the potassium zinc oxide K2ZnO2 [#72] was studied in HSE06 hybrid DFT, where its theoretical direct gap E_g^dir equals 3.72 eV.
Within VASP (PBE, half hole), the oxygen-bridged dimer of F-terminated Si (left) and Br-terminated Si(NH) (right), subjected to +2% strain is found to have a ΔE_B(O 1s) of -0.89 eV and a Si 2p CLS (left atom) of 1.90 eV.
The (111) facet of MgAgAs-type AuLuSn was studied in r²SCAN+rVV10, where its γ_surf equals 1.5 J/m2.
Pt2BeB2 [I4/mmm] was studied in DFT (PBE), where its theoretical band-gap energy equals 0.0 eV.
Ge: germanium with 1 O, 2 P and 1 H added, and 2 Ge removed, in charge state +1, structure 7ab383 was studied in r2SCAN meta-GGA, where its energy relative to the starting structure equals -0.38 eV.
Within r²SCAN+rVV10, scheelite-type O4TcTl is found to have a magnetic moment per atom of 0.0 μ_B/atom.
the Sm-Mg-Au compound SmMgAu2 [#225] was studied in r2SCAN meta-GGA (remark: 4f moments left out), where its magnetic moment per atom equals 0.0 μ_B/atom.
Within r2SCAN meta-GGA, Ge2N4Ti3 [#194] is found to have a V/N of 11 Å³ per atom.
the sodium aluminum sulfide NaAlS2 [#156] was studied in r²SCAN+rVV10, where its magnetic moment per atom equals 0.0 μ_B/atom.
Within r2SCAN meta-GGA, the palladium antimonide Pd7Sb [#225] is found to have a V/N of 16 Å³ per atom.
NC–Si–O–Si–Cl dimers at +1.5% strain was studied in VASP (PBE, half hole), where its ΔE_B(N 1s) equals -1.08 eV and its right-atom Si 2p BE shift equals 1.50 eV.
Within r²SCAN+rVV10, the (001) facet of CaHNiSi [#62] (spin-paired calculation) is found to have a work function of 2.5 eV.
Within r²SCAN, against HSE06's band edges, Si at the vanadium position (Si_V) in aluminum rhodium vanadium oxide AlRh3V4O16 [#12] is found to have an acceptor ionization energy of 1.14 eV and a depth of the defect's deepest level from the nearer band edge of 1.14 eV.
a crystal of BP with beryllium doping of 10^16.3 per cm³, thermally annealed at 1100 °C following 1100 °C growth at anion share 0.15 under hydrogen at 10^−3 bar was studied in VASP (PBEsol with hybrid band edges), where its log₁₀ of the hole density in cm⁻³ equals 16.28 and its supersaturation of the dopant equals -1.10 eV.
OPb2S [#129] was studied in HSE06+D3, of the electrons alone, at long wavelengths, where its index of refraction equals 2.870 and its optical birefringence equals 0.336.
Within r²SCAN+rVV10, the barium aluminum tin hydride BaAlSnH [#156] is found to have a formation energy of -0.6 eV/atom.
the uranium gallium silicide UGaSi [#74] was studied in r2SCAN meta-GGA, where its magnetic moment per atom equals 0.0 μ_B/atom.
Within r2SCAN meta-GGA, the Ni-In compound Ni2In3 [#164] is found to have a theoretical band-gap energy of 0.0 eV.
cristobalite-type AsBO4 [#82] was studied in HSE06 hybrid DFT, where its theoretical band-gap energy equals 6.9 eV.
Within r2SCAN meta-GGA, the sodium tin fluoride Na2SnF6 [#162] is found to have a density of 3.82 g/cm³, an energy relative to competing phases of 6 meV per atom and a cohesive energy E_c of 4.12 eV/atom. Experimentally, Na2SnF6 (tetragonal) has a density of 3.64 g/cm³.
The (010) facet of copper sulfide CuS2 [#58] was studied in r2SCAN meta-GGA, where its γ_surf equals 0.3 J/m2.
Within VASP (PBEsol), 4H-SiC, doped with 10^17 cm⁻³ Al, grown at 1400 °C with anion share 1 and 10^−1 bar of hydrogen, annealed at 1200 °C (remark: hydrogen from H2 or its compound with the anion, whichever gives it the lower chemical potential) is found to have a log₁₀ of the hole density in cm⁻³ of 16.73, a log₁₀(solubility/cm⁻³) of 19.85 and a supersaturation of the dopant of -1.38 eV.
Within r2SCAN meta-GGA, CuAlTe2 [Pna21] is found to have a V/N of 27 Å³ per atom.
Within r²SCAN+U, scaled to measurement, BiCd2O6P [#62] is found to have an E_em(Mn²⁺) from r²SCAN+U of 1.73 eV.
C in AlN was studied in VASP (PBE+U), where its defect level position above E_v equals 1.645 eV, its base-10 logarithm of the hole capture coefficient equals -10.1 cm³/s, its PL energy equals 3.39 eV and its electron capture coefficient (radiative) equals 0.358 10⁻¹³ cm³/s.
the Be–O pair defect (host: Ga17In19N36, thickness: 10 nm) was studied in VASP (PBE+U), where its defect level position above E_v equals 0.1694 eV.
Within r²SCAN+rVV10, O3SSi2 [#46] is found to have a self-trapping energy E_ST of a hole of 0.77 eV and a depth of the hole polaron level of 1.67 eV.
3C-SiC:NV⁻ (Ge cap, strain (+1, +1, 0)%, 1.8% C-13, 1.8% Si-29) was studied in r²SCAN hyperfine tensors, where its mean number of nuclear memory spins per centre equals 0.500.
Within r2SCAN meta-GGA, the (100) facet of barium rhodium tantalum oxide Ba2RhTaO6 [#225] is found to have a γ_surf of 1.3 J/m2.
Within DFT (PBEsol), the Li-La-Sn compound LiLaSn [#62] is found to have a magnetic moment per atom of 0.0 μ_B/atom.
Within r2SCAN meta-GGA, the Lu-Ag-Pb compound LuAgPb [#189] is found to have a formation energy of -0.4 eV/atom.
Within r2SCAN meta-GGA, Ge4Si2Ta3 [#21] is found to have a density of 10.60 g/cm³, an energy relative to competing phases of 94 meV per atom, a cohesive energy E_c of 5.68 eV/atom and a density of states at the Fermi level of 0.40 per eV per atom.